## gaseous OsOF3⁺, triplet, cation of: trifluorooxoosmium
ωB97X-D3(BJ) results
internuclear separation R(Os–O): 1.633 angstrom
Os–F distance (center to ligand): 1.808 angstrom
smallest ∠(F–Os–F): 95 degrees
maximum F–Os–F valence angle: 120 degrees
min ∠F-Os-O: 113 degrees
largest fluorine–osmium–oxygen bond angle: 118 degrees